Calculated properties

Crystal & Symmetry & Case & Theory & Surface formation energy [J m⁻²] \\
\hline
tetragonal MgZrNi$_2$Bi$_2$ & I-42d & (1 1 0) surface, 4.4-Å-thick slab & PET-OMat-S (machine-learned potential) & 0.96 \\